According to PBEsol, SrTa4O11 (P6322, no. 182) (under uniaxial strain of +2% in the [1-100] direction) has an electron effective mass of 2.41 m_e. At the SCAN level, delafossite InAgO2 (shear strain of +1.12% between the [1-100] and [11-20] directions) shows an electron effective mass of 0.31 m_e. According to HSE06, SrNiYTaO6 (F-43m, no. 216) (remark: doubtful: two programs disagree under PBEsol) has an electron effective mass of 0.70 m_e. At the HSE06 level, MgIn2SiN4 (I-42m, no. 121) (biaxial ε∥ = +0.8%, (001) plane) shows an electron effective mass of 0.23 m_e. At the r2SCAN level, BaCaMg4Bi4 (Cmme) shows an electron effective mass of 0.34 m_e. According to r2SCAN, Ag3HfF7 (Cm) has an electron effective mass of 0.66 m_e. According to r2SCAN, Ba2Bi2O5 (P21/c, no. 14) has an electron effective mass of 0.59 m_e. At the PBEsol level, K4Au2PBi (Amm2) (+1% uniaxial strain along [100]) shows an electron effective mass of 0.34 m_e. At the r²SCAN+D3(BJ) level, C18H4F4N4S4 (P-1, no. 2) (remark: doubtful) shows an electron effective mass of 2.43 m_e. According to PBEsol, Ag2CdSiSe3Te (Cm, no. 8) (pressure: 1 GPa) (remark: doubtful: the gap is so narrow that the bands may be inverted) has an electron effective mass of 0.07 m_e. According to HSE06+D3, CO2 phase I (uniaxial ε_[110] = +3%, ε⊥ = 0) has an electron effective mass of 0.71 m_e. At the TASK level, Hg3Zn3S2Se4 (P3m1) shows an electron effective mass of 0.12 m_e. At the PBEsol level, MgV2O5 (Cmcm, no. 63) (under uniaxial strain of -1.2% in the [001] direction) shows an electron effective mass of 2.34 m_e. At the r2SCAN level, Zn2CdS3 (Cmc21, no. 36) shows an electron effective mass of 0.18 m_e. According to mTASK, HfTeSe4 (C2/m, no. 12) (remark: doubtful) has an electron effective mass of 0.20 m_e. According to optB88-vdW, Y2TaNbO8 (P2) has an electron effective mass of 3.55 m_e. According to PBEsol, Bi3SbS3 (P21/m, no. 11) (biaxial ε∥ = +1%, (100) plane) has an electron effective mass of 0.10 m_e. According to MS0, C2H6Hg (P21/c, no. 14) (pressure: 0.5 GPa) (remark: doubtful) has an electron effective mass of 1.46 m_e. At the TPSS level, Ga4CO4 (Cmc21, no. 36) shows an electron effective mass of 0.26 m_e. At the HSE06 level, BeZn3SeTe3 (Amm2, no. 38) shows an electron effective mass of 0.16 m_e. According to HSE06, Li2MoS4 (Fd-3m, no. 227) has an electron effective mass of 0.74 m_e. At the LDA level, ordered Cs0.5Rb0.5MgSb0.75As0.25 (I4mm, no. 107) shows an electron effective mass of 0.30 m_e. At the r2SCAN level, PbZn3SSe3 (Pmm2, no. 25) (under uniaxial strain of +1% in the [010] direction) shows an electron effective mass of 0.28 m_e. At the r2SCAN level, 6H-SiC (P63mc, no. 186) (shear strain of +5.4% between the [11-20] and [1-100] directions) (remark: doubtful: the result may have an error that comes from the set-up or the analysis) shows an electron effective mass of 0.41 m_e. In experiments on unstrained SiC (6H, P63mc), the electron mass is 0.69 m_e. According to r2SCAN, B-type Y2O3 (+4.5% biaxial (010) strain at constant perpendicular cell length) has an electron effective mass of 1.19 m_e. According to GAM, Cs2AuBi (Cmcm, no. 63) (biaxial ε∥ = -1.5%, (100) plane) has an electron effective mass of 0.19 m_e. According to rev-vdW-DF2, rhombohedral Se (R-3, no. 148) (pressure: 3 GPa) (remark: doubtful) has an electron effective mass of 0.16 m_e. At the PBEsol level, 2H-WSe2 (shear strain of +1.12% between the [1-100] and [11-20] directions) (remark: doubtful) shows an electron effective mass of 0.49 m_e. According to r²SCAN+D3(BJ), C10H10F6ClN2P (C2/m, no. 12) (shear strain of +4.5% between the [100] and [010] directions) (remark: doubtful) has an electron effective mass of 3.56 m_e. At the r²SCAN+D3(BJ) level, C11H8BrN3O (P-1, no. 2) (remark: doubtful) shows an electron effective mass of 3.07 m_e. At the HISS level, C12H16Cl4N2O6Pt (P-1, no. 2) shows an electron effective mass of 2.15 m_e. At the MS-PBEl level, CSe (Pnma, no. 62) shows an electron effective mass of 1.59 m_e.